compound & case & theory & remark & ¹¹⁵In NQCC (C_Q) [MHz] \\
\hline
amorphous multicomponent oxide with In, Ga and Zn cations in a mole ratio of 2:1:3 & In atom (bonded to 5 O; to 6 O without the defect; 2.55 Å from the defect) at an O vacancy holding one H (charge +1; as H on metal; the missing O was bonded to 3 In and 1 Zn; nearest metals In at 2.0 Å, Zn at 2.3 Å, In at 2.4 Å, In at 2.5 Å and Zn at 2.8 Å) & LAK on r²SCAN geometries & such values missed their lab check, which had only other elements; a learned potential made the glass & 247 \\
amorphous In-Zn oxide (In:Zn = 1:3) & In atom (bonded to 5 O; to 6 O without the defect; 2.73 Å from the defect) at an O vacancy (charge +2; the missing O was bonded to 3 In and 1 Zn; nearest metals In at 2.0 Å, Zn at 2.3 Å, In at 2.4 Å, In at 2.7 Å and In at 3.5 Å) & HSE06 on r²SCAN geometries & such values missed their lab check, which had only other elements; a learned potential made the glass; includes a lasting rearrangement of the glass; the sign means little, as η is near 1 & 191 \\
a-InGaO (In:Ga = 3:1) & In atom (bonded to 5 O; 2.94 Å from the defect) at an O vacancy holding two H (charge +2; as one H on metal and a hydroxyl; the missing O was bonded to 3 In and 1 Ga; nearest metals Ga at 2.0 Å, In at 2.1 Å, In at 2.2 Å, In at 2.4 Å and In at 3.6 Å) & LAK on r²SCAN geometries & such values missed their lab check, which had only other elements; a learned potential made the glass & 229 \\
amorphous In-Ga-Zn oxide (In:Ga:Zn = 3:1:1) & In atom (bonded to 6 O; 3.41 Å from the defect) at interstitial H (charge -1; as a hydroxyl; nearest metals Zn at 2.4 Å, In at 2.6 Å, Ga at 2.6 Å, In at 2.7 Å and In at 2.9 Å) & LAK on r²SCAN geometries & such values missed their lab check, which had only other elements; a learned potential made the glass; metals trap two of the electrons, and in HSE06 such forms are almost never as stable as charge +1; includes a lasting rearrangement of the glass & 337 \\